Simulation summary

1. hydroxylated w-ZnO(0001) with a bridging OH coverage of 5.6 nm⁻², surface Zn atom (bonded to 4 O; 1.3 Å below the adsorbate-free surface's top heavy atom) beside the adsorbed product of the step OH* + HCOOH → O2CH* + H2O, adsorption density 0.92 nm⁻²: r²SCAN+rVV10 (remark: the slab has an unscreened polarization field; the product may have lower forms) length of the shortest zinc–oxygen bond 1.96 angstrom, d_max(Zn–O) 2.11 angstrom